Simulation summary

Task: estimate the HSE06 with spin-orbit coupling where it matters, over all directions result for CdIn2GeN4 (space group Pmn21) (carriers: electrons).
Answer: m_e* 0.13 mₑ